Computed values

TM predicts that RbLiMgSe2 [I-4m2] has a me* of 0.25 m_0. LDA gives B4AsBi3 [I-42m] a me* of 0.30 m_0. HISS predicts that Zn2OS [#122] has a me* of 0.23 m_0. N12 predicts that Na2HgTe2 [I4/mmm] has a me* of 0.24 m_0.